Calculated properties

- cubic GaP, S–N complex (S_P–N_P), charge 0, spin 1/2, about Cs symmetry, nucleus: N with 4 Ga at 2.03 to 2.05 Å, part of the defect, 2.05 Å from the atom with the most spin: DD-PBE0 on HSE06 geometries (remark: this charge is never the stable one) isotropic ¹⁴N hfcc 146 MHz, dipolar hyperfine coupling T of ¹⁴N (A∥ = A_iso + 2T) 1.37 MHz, ¹⁴N NQCC -0.20 MHz, net unpaired spin inside the atomic Voronoi polyhedron 0.091 electrons
- elementary step AlI3* → AlI2* + I* on NiAl(110) (Al/Ni termination, PF3 precoverage 3.2 nm⁻²), slab cell with a surface area of 0.94 nm²: harmonic transition-state theory on RPBE//rev-vdW-DF2 (remark: the saddle has no imaginary mode on a rigid slab; the layer rearranges into a higher form than its reference, and a lower one may exist; any barrier to entering the layer is left out; an earlier saddle may be higher; may be too fast, as any rise to the separated fragments isn't counted) log10 of the reactive uptake coefficient at 300 °C, excluding site blocking by the layer -14.1
- bixbyite Y2O3, Zr–Ge complex (Zr_Y–Ge_Y), lowest-energy configuration for each charge state: DFT-HSE06 (remark: the supercell may bias an open shell's anisotropy; not checked against measurements) (-1/-2) charge transition level above the VBM at -1.5% hydrostatic volume change 5.150 eV, (-1/-2) charge transition level above the VBM at +1.5% hydrostatic volume change 5.037 eV, Ev-referenced -1/-2 charge-state transition energy at -2% biaxial strain in the (001) plane, most favourable orientation 5.158 eV, Ev-referenced -1/-2 charge-state transition energy at +2% biaxial strain in the (001) plane, most favourable orientation 4.956 eV, defect level E(-1/-2) − Ev in the most stable orientation, uniaxially stressed along [110] to -1% strain 5.102 eV, defect level E(-1/-2) − Ev in the most stable orientation, uniaxially stressed along [110] to +1% strain 5.083 eV
- zircon-type HfSiO4, Si–B complex (Si_Hf–B_Si), charge -2, spin 1/2, about Cs symmetry, nucleus: O with 1 Si at 1.61 Å and 1 Hf at 2.10 Å, 2.37 Å from the atom with the most spin, mean of 2 alike: DFT-HSE06 atomic p spin population ρp (PAW sphere) 0.029 electrons
- diffusion of the interstitial H in bulk rock-salt TiN: RPBE (remark: not checked against measurements) migration energy barrier 0.37 eV
- hydroxylated (101) surface of α-cristobalite SiO2, 4.9 OH nm⁻², all single silanols, reaction O-AlMeCl* + OH → O-AlMe(OH)* + Cl (ligand's substitution by a radical; following O-H* + AlMe2Cl → O-AlMeCl* + CH4; the grafted Al is bonded to one O and one OH of the surface), in-plane supercell area 1.63 nm²: r2SCAN+rVV10 (remark: not checked against measurements; no saddle was found) Ea (relative to the path's starting point) 0.00 eV, ΔE‡_overall, largest rise from any state to a subsequent one, desorption step included 0.55 eV
- amorphous In-Ga mixed oxide with a molar In-to-Ga ratio of 2:1, O atom (bonded to 1 In and 3 Ga; to 1 In and 2 Ga without the defect; 3.24 Å from the defect) at an O vacancy holding one H (charge -1; as H on metal; the missing O was bonded to 2 In and 1 Ga; nearest metals Ga at 1.5 Å, In at 2.0 Å, In at 2.6 Å, In at 3.2 Å and Ga at 3.2 Å): DFT-r2SCAN (remark: such values missed their lab check; a learned potential made the glass; it may ionize in a larger cell; metals trap two of the electrons, and in HSE06 such forms are almost never as stable as charge +1) ¹⁷O quadrupole coupling C_Q (eQV_zz/h) 3.34 MHz, quadrupolar asymmetry parameter ηQ 0.28
- underdense amorphous InGaZnO4 of density 4.75 g/cm³, O atom (bonded to 1 In and 2 Zn; 2.72 Å from the defect) at an O vacancy with one H 4.1 Å away (charge +1; as H on metal; the missing O was bonded to 2 Ga and 1 Zn; the metals nearest to the vacant site are Zn at 2.0 Å, Ga at 2.5 Å, Ga at 3.3 Å, In at 3.6 Å and In at 3.7 Å): DFT-r2SCAN (remark: not checked against measurements; a learned potential made the glass; includes a lasting rearrangement of the glass; without the cell's charged background, about 0.2 eV higher per unit of positive charge; with the core hole its sign may differ) initial-state ΔBE(O 1s) vs. the O mean in the defect-free film 0.07 eV, initial-state contribution to the O 1s binding energy shift, referenced to the same atom with no defect present 0.31 eV
- amorphous Ga2O3, O atom (bonded to 3 Ga; 3.95 Å from the defect) at an O vacancy (charge 0; the missing O was bonded to 3 Ga; nearest metals Ga at 1.4 Å, Ga at 1.7 Å, Ga at 2.3 Å, Ga at 3.0 Å and Ga at 3.6 Å): LAK on r2SCAN geometries (remark: such values missed their lab check; a learned potential made the glass) ¹⁷O quadrupole coupling C_Q (eQV_zz/h) 5.17 MHz
- third intermediate in the aqueous oxidation of the Cd-S bond of Cd(OH)(H2O)2-SH (a cluster model of CdS) by Br2, 3 further explicit waters, etchant at 1 mol/L, multistep oxidation; at this point: with the bond whole and a new group other than water on the metal after the oxidant has split: ωB97M-V/SMD//B3LYP-D4 Cd-S Wiberg bond order (bond to the leaving group) 0.28, IAO charge on the central Cd atom 1.44 e, IAO atomic charge on the departing S atom -0.57 e, Wiberg bond order (WBO) of the new cadmium–bromine bond 0.29
- SiH3SiHSiH3 adsorbate on Co/Si-terminated CoSi(100) with a preadsorbed iPr-dad density of 0.6 nm⁻², 1.56 nm² cell, iPr-dad: 1,4-diisopropyl-1,4-diazabutadiene: rev-vdW-DF2 shortest Si–Co bond length between adsorbate and surface 2.29 Å, nearest-neighbor distance from adsorbate Si to surface Si 2.67 Å, shortest H–Co bond length between adsorbate and surface 1.53 Å, longest Si–H bond in the adsorbed species 1.88 Å, longest silicon-silicon bond length in the adsorbate 2.44 Å
- zincite (ZnO), Li–Ag complex (Li_i–Ag_Zn), +1 charge state, S = 1/2, symmetry close to Cs: DFT-HSE06 sum of Ag atomic spin populations 0.42 electrons, sum of Li atomic spin populations 0.00 electrons, sum of O atomic spin populations 0.57 electrons, sum of Zn atomic spin populations 0.02 electrons
- reaction NbBr5(g) + SiH2Cl2(g) → Nb(SiHCl2)Br4(g) + HBr(g): PW6B95-D3(BJ)//ωB97X-D3(BJ) (remark: not checked against measurements) enthalpy of the singlet transition state relative to the separated reactants at 298 K 109.0 kJ mol⁻¹
- wurtzite GaN with Sr on 8.33% of the cation sites and Zr on 8.33% of the cation sites, stress-free, one quasi-random Ga40Sr4Zr4N48 cell: DFT-PBEsol (remark: not checked against measurements) c-axis longitudinal acoustic velocity with piezoelectric stiffening 6.95 km s⁻¹
- rutile TiO2, H–Al complex (H_i–Al_Ti), charge -1, spin 1/2, about C1 symmetry, nucleus: Ti with 6 O at 1.87 to 2.05 Å, 2.89 Å from the atom with the most spin: DD-PBE0 on HSE06 geometries (remark: hardly checked against measurements for such a metal; the orbital term is left out, and may be large) dipolar hyperfine constant T for ⁴⁷Ti (A∥ = a_iso + 2T) -1.33 MHz
- diamond-cubic Ge, C-vacancy complex (v_Ge–C_Ge), at the measured lattice, charge -2, spin 1, about Cs symmetry, nucleus: C with 3 Ge at 1.99 to 2.00 Å, part of the defect and with the most spin: r2SCAN on HSE06 geometries (remark: in a test radical the isotropic part was over 25% off the all-electron value) A_iso(¹³C) 69.8 MHz, ¹³C anisotropic hyperfine parameter b (A∥ = a + 2b) 25.4 MHz
- 3C-SiC [F-43m], Au atom occupying a Si lattice site, 3C polytype, charge +2, spin 1/2, about C3v symmetry, nucleus: Au with 4 C at 2.09 to 2.10 Å, part of the defect, 2.1 Å from the atom with the most spin: DD-PBE0 on HSE06 geometries (remark: transition-metal guests' couplings missed their lab check; the orbital term is left out, and may be large) ¹⁹⁷Au Fermi contact term a_iso -62.1 MHz, ¹⁹⁷Au anisotropic hyperfine coupling b (A∥ = a + 2b) 23.1 MHz
- IrO2 [P42/mnm], S trapped at a vacancy of O: r2SCAN+rVV10 on rescaled r2SCAN geometries (remark: not checked against measurements) log10 of the vacancy concentration per host atom required to trap 50% of the S at 100 °C -73.5, log10 of the vacancy concentration per host atom required to trap 50% of the S at 400 °C -40.8, log10 of the vacancy concentration per host atom required to trap 50% of the S at 800 °C -25.6
- zinc-blende ZnS [F-43m], Mo atom occupying a Zn lattice site: r2SCAN with HSE06 band edges (remark: less sure for a partly filled d or f shell; the host's gap may be too narrow) (+2/+1) CTL above the VBM 1.28 eV, (+2/+1) CTL below the CBM 2.10 eV, (+1/0) CTL above the VBM 2.08 eV, (+1/0) CTL below the CBM 1.30 eV
- cubic HfC [Fm-3m], diffusion of interstitial B: PBEsol + harmonic transition-state theory on rescaled r2SCAN geometries and vibrations (remark: not checked against measurements; most of the impurity would be trapped at vacancies, so a measured diffusivity would be lower) log10 of the diffusion coefficient in m²/s at 100 °C -18.1, log10 of the diffusion coefficient in m²/s at 400 °C -13.1, log10 of the diffusion coefficient in m²/s at 800 °C -10.8, Arrhenius activation energy Ea of diffusion at 400 °C 0.83 eV, log10 of the diffusion pre-exponential factor D0 (m²/s) at 400 °C -6.9
- Ba:Hf0.5Zr0.5O2 in the antipolar Pbca phase, 6.25 cation% Ba, with compensating V_O on 3.12% of O sites, 0% biaxial strain relative to the polar phase's (111) plane, lowest-energy orientation for this phase, one Hf15Zr15Ba2O62 SQS cell: DFT-PBEsol (remark: not checked against measurements) pseudocubic lattice parameter, shortest axis 5.010 Å, intermediate pseudocubic lattice parameter 5.126 Å, largest of the three pseudocubic cell lengths 5.286 Å
- CH4 adsorbed on the Al/Cu-terminated (101) surface of θ-CuAl2: detailed balance with unit sticking on optB88-vdW//rev-vdW-DF2 (remark: the same calculation in rev-vdW-DF2 missed its lab check on binding energies) common logarithm of the desorption rate coefficient k_des in s⁻¹ at 200 °C 10.9, common logarithm of the desorption rate coefficient k_des in s⁻¹ at 300 °C 11.0, common logarithm of the desorption rate coefficient k_des in s⁻¹ at 400 °C 11.0
- amorphous In-Zn mixed oxide with a molar In-to-Zn ratio of 1:2, O atom (bonded to 4 Zn; to 1 In and 3 Zn without the defect; 3.32 Å from the defect) at an O vacancy with one H 3.9 Å away (charge -1; as H on metal; the missing O was bonded to 1 In and 3 Zn; the metals nearest to the vacant site are In at 1.7 Å, Zn at 1.8 Å, In at 2.4 Å, In at 2.5 Å and Zn at 3.2 Å): DFT-r2SCAN (remark: such values missed their lab check; a learned potential made the glass; it may ionize in a larger cell; metals trap two of the electrons, and in HSE06 such forms are almost never as stable as charge +1; includes a lasting rearrangement of the glass) ¹⁷O quadrupole coupling C_Q (eQV_zz/h) -1.21 MHz, quadrupolar asymmetry parameter ηQ 0.57
- W at the Σ9 (221)[1-10] symmetric tilt grain boundary in fcc Ir, substituting for Ir, 4.51 solute atoms per nm²: DFT-r2SCAN minimum W-Ir distance 2.65 Å, closest W-W approach 2.72 Å, Bader-analysis charge state of the tungsten solute (negative = electrons gained) 1.20 e, Δδn (normal expansion, relative to clean GB) 0.02 Å